First-principles data

crystal  symmetry  case  theory  V/N [Å³/atom]
tetragonal Ba1 P2 Pd2  P4/mmm  at 1 GPa  LDA  19.1